At the r2SCAN level, a Ga atom (bonded to 4 O and 1 H; to 5 O without the defect; 1.92 Å from the defect) at interstitial H (charge -1; as H on metal; nearest metals Ga at 1.5 Å, Ga at 1.9 Å, Ga at 3.1 Å, Ga at 3.6 Å and In at 3.8 Å) in amorphous phase of In-Ga-Zn-O with 2:3:1 cation stoichiometry (remark: such values missed their lab check; a learned potential made the glass; usually not the lowest form at this charge; includes a lasting rearrangement of the glass) shows a quadrupole coupling C_Q of ⁷¹Ga of -26.2 MHz and a field-gradient asymmetry η of 0.18.
According to PBEsol ΔSCF on r²SCAN+rVV10 geometries, a surface Al atom (bonded to 6 Ni and 4 Al, and to O of the adsorbate; 0.1 Å above the adsorbate-free surface's top heavy atom; one of 2 alike) beside intact adsorbed SO2 on bare (110) face of NiAl (coverage 1.08 × 10¹⁴ cm⁻²) (remark: its lab check passed, but had no case like this; its calibration, in a metal, may not carry over) has a core-level Al 2p3/2 binding energy (from the Fermi level, calibrated to one measured line) of 72.82 eV.
According to rev-vdW-DF2, the reaction Rh(Me-amd)(CO)2(g) + 2 (CH3)2NNH2(g) → Rh(s) + 2 CH3NCH2(g) + 4 HCN(g) + 2 CO(g) + 11/2 H2(g) (Me-amd: N,N'-dimethylacetamidinate) (remark: this method missed its lab check, putting depositions too far uphill) has an electronic reaction energy of 8.62 eV, a reaction free energy with each gas at 1 bar (200 °C) of -0.10 eV, a reaction free energy with each gas at 1 bar (300 °C) of -1.57 eV and a reaction free energy with each gas at 1 bar (400 °C) of -3.05 eV.
According to r²SCAN+rVV10, a 6-atom Rh cluster on TiN(111), with a full layer of O in the places of the next N, and H on one O in three (lowest form found, unreacted with the surface) (remark: this method missed its lab check; a larger cell may hold a lower, longer shape; rests on an intact structure that is metastable against reacting with the surface; the program warned about an electronic state; an idealized termination) has a binding energy per atom against isolated adatoms (positive if bound) of 1.64 eV, an energy to detach one atom as an isolated adatom of 2.76 eV, an energy per atom relative to the bulk metal of 2.39 eV, a binding energy per atom against free atoms (positive if bound) of 3.39 eV, an energy to split into adsorbed clusters of 4 and 2 atoms of 3.97 eV and an energy to split into adsorbed clusters of 3 and 3 atoms of 4.35 eV.
According to RPBE//r²SCAN+rVV10, the etch step *RuF4 + *F → RuF5(g) (the Ru is an adatom, and takes F from the terrace) on Ru(0001) with 4.0×10¹⁴ cm⁻² F adsorbed on the terrace (A = 1.01 nm² per surface cell) (remark: not checked against measurements; the initial surface has a lower form; the open-shell product is less sure) has a reaction energy (to the separated products) of 2.64 eV.
At the r²SCAN+rVV10 on rescaled rev-vdW-DF2 geometries level, Al_Si in TiSi(210) (Si/Ti-terminated, site depth 5.0 Å) (axes b < c < a) (remark: the same calculation in rev-vdW-DF2 missed its lab check on pure metals) shows a substitution energy (Al taken from solid Al, Si returned to solid Si) of 0.96 eV.
According to DLPNO-CCSD(T)/CBS//B3LYP-D4 plus ωB97M-V/SMD solvation, the aqueous reaction Si(OH)₃-N(SiH₃)₂ + F⁻ (Si–N cleavage, SiN_x cluster model) (associative attack at 1 molar etchant, with 3 more water molecules included explicitly) (remark: this method missed its lab check; in ωB97M-V/SMD it lies below a neighboring minimum, so is no barrier from that side) has a Gibbs energy of the third transition state relative to the separated reactants (Si-N breaks and H transfer, 25 °C) of 81.5 kJ/mol.
According to ωB97X-D3(BJ), gaseous Si2Me6 (name: hexamethyldisilane) has a Hirshfeld charge on the central Si atom of 0.28 e, a Hirshfeld charge on each methyl ligand of -0.09 e and a Hirshfeld charge on the trimethylsilyl ligand of 0.00 e.
According to rev-vdW-DF2//r²SCAN+rVV10, the reaction Mo(CO)6 → Mo(CO)5* + CO* at a full inhibitor layer of 1,3-dimethylimidazol-2-ylidene (bound by IMe → C5H7N2* + ½ H2; 2.6 per nm²) on bare Mo(110) (1.54 nm² cell) (remark: not checked against measurements; the inhibitors move aside, over an unknown barrier) has a reaction energy (from the separated reactants to the adsorbed products) of -1.06 eV.
According to HSE06-D3//r²SCAN+rVV10, Hf(NEt2)4 adsorbed on Si(100)-(2×1), with one H on each dimer atom (coverage 0.42 per nm², intact) (remark: not checked against measurements) has an adsorption energy (negative if bound) of -0.98 eV.
According to HSE06 on r²SCAN geometries, a Ga atom (bonded to 4 O at 1.80 to 1.89 Å) in InGaZnO₄ (amorphous, quench rate = 270 K/ps) (quenched, defect-free, sample ID 4) (remark: such values missed their lab check; a learned potential made the glass; the sign means little, as η is near 1) has a quadrupole coupling C_Q of ⁷¹Ga of 12.8 MHz.
According to r2SCAN, C_O in HfZrO₄ [Pc, No. 7] (polar orthorhombic phase, alternating Hf/Zr (001) layers, charge state -2, O site coordinated by 2 Hf (2.12–2.24 Å) and 2 Zr (2.15–2.26 Å)) (remark: such values missed their lab check, which had only other elements; the frozen core may make Hf's shifts 10 to 20% too large) has an initial-state Hf 4f binding-energy shift from the perfect crystal (one atom 2.1 Å from the defect's centre, the lower in value of 2 sorts there) of -0.94 eV and an initial-state Hf 4f binding-energy shift from the perfect crystal (one atom 2.1 Å from the defect's centre, the higher in value of 2 sorts there) of -0.82 eV.
At the LDA level, wurtzite ZnO alloyed with Mg at 58.3% of the cation sites (cell and ions relaxed to zero stress, single Mg₂₈Zn₂₀O₄₈ SQS cell) (remark: not checked against measurements) shows an electromechanical coupling kt² of 17.9 %.
According to optB88-vdW//rev-vdW-DF2, CH₃F adsorbed on the (010) surface of NiSi with mixed Ni/Si termination (lattice parameters b < a < c) (remark: the same calculation in rev-vdW-DF2 missed its lab check on binding energies) has a harmonic free energy of adsorption at 10 Pa (200 °C) of 0.72 eV, a harmonic free energy of adsorption at 10 Pa (300 °C) of 0.91 eV and a harmonic free energy of adsorption at 10 Pa (400 °C) of 1.10 eV.
According to scalar-relativistic Hartree-Fock, an isolated neutral Se–Hf atom pair (lowest state identified, atoms colliding head-on, vs. initial relative kinetic energy) (remark: not checked against measurements; lacks spin-orbit coupling, which matters here) has a distance of closest approach (at 1 eV) of 1.885 Å, a distance of closest approach (at 3 eV) of 1.816 Å, a distance of closest approach (at 10 eV) of 1.661 Å, a distance of closest approach (at 30 eV) of 1.445 Å, a distance of closest approach (at 100 eV) of 1.154 Å and a distance of closest approach (at 300 eV) of 0.906 Å.
According to ωB97M-V/SMD//B3LYP-D4, Si–N hydrolysis (cluster: Si(NH₂)₃-N(CH₃)SiH₃, model for: SiCN, reagent and solvent: water) (extra explicit H2O: 3, medium: pure water, mechanism: associative) (remark: this method missed its lab check; the change with temperature is unreliable; probably overstates the barrier, as another protonated group would leave first; ωB97M-V's Si-N barriers are far below those from measured etch rates) has a Gibbs energy barrier at 80 °C (largest rise from the reactants or any minimum reached first, even off the path) of 93.3 kJ/mol, a log10 of the Eyring rate per bond in s⁻¹ (80 °C, in pure water) of -0.9, a Gibbs energy barrier at 160 °C (largest rise from the reactants or any minimum reached first, even off the path) of 107.8 kJ/mol and a log10 of the Eyring rate per bond in s⁻¹ (160 °C, in pure water) of 0.0.